PET-OMat-S (machine-learned potential) predicts that the (001) surface of YPdAl [Pnma, No. 62] (d_slab = 11.5 Å) has a surface energy of 1.28 J/m2.

DFT-PBEsol gives CaAu5GaGe [Imm2, No. 44] a volume of 19.2 Å³/atom.

DFT-HSE06 predicts that a gold atom occupying a copper lattice site in Ca3Pt3Cu [Cmcm, No. 63] (1-in-6 replacement) has a density of states within about 0.4 eV of the Fermi level of 0.301 states/eV per atom.

PBE0 gives CsRbLiSb [P21/m, No. 11] a median energy of the optical transitions of 4.077 eV.

vdW-DF-cx predicts that CaRhZn [C2/m] has a density of states within about 0.4 eV of the Fermi level of 0.554 states/eV per atom.

DFT-PBEsol predicts that the (110) surface of CdSnBi2 [I-42d, No. 122] (d_slab = 4.7 Å) has a surface energy of 0.32 J/m2.

DFT-HSE06 predicts that the (100) surface of TaMo8 [I4/mmm, No. 139] (d_slab = 9.4 Å) (remark: doubtful) has a density of states within about 0.2 eV of the Fermi level of 0.712 states/eV per atom.

OFR2 predicts that the (001) surface of HfFe4Ge6 [I-42m, No. 121] (d_slab = 8.6 Å) (remark: doubtful: it includes the strain energy of another functional's geometry) has a surface energy of 2.00 J/m2.

DFT-PBEsol gives Sr2ScZrO6 [P21/c, No. 14] a volume of 13.5 Å³/atom.

DFT-PBEsol predicts that a tungsten atom occupying a vanadium lattice site in Sc3VRu4 [R-3m, No. 166] (1-in-4 replacement) has a density of states within about 0.4 eV of the Fermi level of 0.577 states/eV per atom.

r²SCAN+D3(BJ) predicts that the (110) surface of Zr2ZnIn [P4/mmm, No. 123] (d_slab = 6.4 Å) has a calculated band gap of 0.00 eV.

DFT-r2SCAN gives a neutral N interstitial in Mg2AuAg [P4/mmm] (32-atom cell, from the pure elements) a defect formation energy of 0.63 eV.